First-principles data

formula	space group	functional	remark	highest optical phonon frequency at Γ [cm-1]
Ba2ZrS2Te2	I4/mmm, no. 139	PET-OMat-S (machine-learned potential)	without LO-TO splitting	289